Computed values

We ran r²SCAN on PBEsol geometries on Si randomly substituted for Fe in FeSi2 (#123) (6.2 per 100 lattice sites, or 19% of the Fe sites, begun with parallel moments) (remark: a cell changed shape, which a film might not allow; this functional tends to overestimate metals' moments) and found that its electronic density of states at the Fermi energy, N(E_F) is 0.25 states/(eV atom).
We ran RPBE//r²SCAN+rVV10 on the reaction Cl* → Cl(g) (desorption of a radical) at a surface In atom on otherwise clean InSb(110) (a neighbouring Sb bears nothing, 1.80 nm² cell) (remark: not checked against measurements) and found that its reaction energy for desorption is 2.46 eV.